orthorhombic LaNiSi2 (Cmcm); DFT (PBEsol); density of states N(E) averaged over approximately E_F ± 0.2 eV: 0.444 states/eV per atom
MnAg (R-3m); r2SCAN meta-GGA (remark: not the ground state); density of states N(E) averaged over approximately E_F ± 0.2 eV: 0.331 states/eV per atom; avg. Fermi velocity v_F: 7.502 10⁵ m/s; spin polarization around the Fermi energy: -15.53 %; maximum atom-resolved spin moment: 3.926 Bohr magnetons
tetragonal W2NiAl5 (P4/mmm); DFT (PBEsol); density of states N(E) averaged over approximately E_F ± 0.2 eV: 0.571 states/eV per atom; spin polarization around the Fermi energy: -15.07 %; maximum atom-resolved spin moment: 0.100 Bohr magnetons
trigonal MnNbBr6 (P-31m); rev-vdW-DF2 (remark: doubtful); density of states N(E) averaged over approximately E_F ± 0.2 eV: 0.304 states/eV per atom; spin polarization around the Fermi energy: -90.30 %
Hf2GeSiTe2 (P-4m2), +1% biaxial strain in the (001) plane; optB88-vdW (remark: doubtful); density of states N(E) averaged over approximately E_F ± 0.2 eV: 0.115 states/eV per atom
tetragonal CdPbS2 (P4/mmm); DFT (PBEsol); density of states N(E) averaged over approximately E_F ± 0.2 eV: 0.139 states/eV per atom
orthorhombic As, -1.5% [001] uniaxial strain; r2SCAN meta-GGA; density of states N(E) averaged over approximately E_F ± 0.2 eV: 0.065 states/eV per atom
rhombohedral Ti2NbTa2C5 (R3m), -3% [1-100] uniaxial strain; LAK; density of states N(E) averaged over approximately E_F ± 0.2 eV: 0.260 states/eV per atom
orthorhombic PdPtSi2 (Pmn21); r2SCAN meta-GGA; density of states N(E) averaged over approximately E_F ± 0.2 eV: 0.242 states/eV per atom
orthorhombic Ca2NbSnO6 (Pmm2); WC; density of states N(E) averaged over approximately E_F ± 0.2 eV: 0.216 states/eV per atom
RuNi3Ge2Si2 (Pm), -3% biaxial strain in the (001) plane; DFT-LDA; density of states N(E) averaged over approximately E_F ± 0.2 eV: 0.239 states/eV per atom
rhombohedral AsNi2SbO6 (R3m), in the AsMn2SbO6 lattice; DFT (PBEsol) (remark: doubtful); density of states N(E) averaged over approximately E_F ± 0.2 eV: 0.249 states/eV per atom; spin polarization around the Fermi energy: -75.14 %
NaAgGa8 (C2/m); DFT (PBEsol) (remark: doubtful); density of states N(E) averaged over approximately E_F ± 0.2 eV: 0.268 states/eV per atom
trigonal InGaNSb (P3m1); DFT (PBE); density of states N(E) averaged over approximately E_F ± 0.2 eV: 0.202 states/eV per atom
hexagonal Ti4TeSe3 (P-6m2); DFT (PBEsol); density of states N(E) averaged over approximately E_F ± 0.2 eV: 0.651 states/eV per atom
trigonal NbMoSe2Te2 (P3m1); vdW-DF-cx; density of states N(E) averaged over approximately E_F ± 0.2 eV: 0.576 states/eV per atom
monoclinic HfTiNb2N4 (P2/m), (001) biaxial strain, ε = +1.5%; DFT-LDA; density of states N(E) averaged over approximately E_F ± 0.2 eV: 0.399 states/eV per atom
orthorhombic Hf2Ti7 (Amm2), +2% [100] uniaxial strain; DFT-LDA; density of states N(E) averaged over approximately E_F ± 0.2 eV: 0.957 states/eV per atom; strain energy: 4.102 meV/atom; uniaxial stress (tension positive): 4.375 GPa
tetragonal Ca2AuInO4 (P4/mmm); LAK; density of states N(E) averaged over approximately E_F ± 0.2 eV: 0.148 states/eV per atom
rock-salt TiN (Fm-3m), +0.8% uniaxial strain along [001]; DFT (PBEsol); density of states N(E) averaged over approximately E_F ± 0.2 eV: 0.407 states/eV per atom; avg. Fermi velocity v_F: 7.262 10⁵ m/s; strain energy: 1.097 meV/atom; uniaxial stress (tension positive): 4.804 GPa
AlB2-type HoB2; DFT (PBE) (remark: doubtful); density of states N(E) averaged over approximately E_F ± 0.2 eV: 0.708 states/eV per atom; spin polarization around the Fermi energy: -48.53 %
trigonal Ti2VCN2 (P-3m1); PW91 (remark: doubtful); density of states N(E) averaged over approximately E_F ± 0.2 eV: 0.463 states/eV per atom
Cu4In3Sn (Pmm2), -1% uniaxial strain along [100]; DFT (PBEsol); density of states N(E) averaged over approximately E_F ± 0.2 eV: 0.303 states/eV per atom; strain energy: 0.341 meV/atom; uniaxial stress (tension positive): -0.635 GPa
hexagonal V4P2O (P-6m2); DFT (PBE); density of states N(E) averaged over approximately E_F ± 0.2 eV: 1.186 states/eV per atom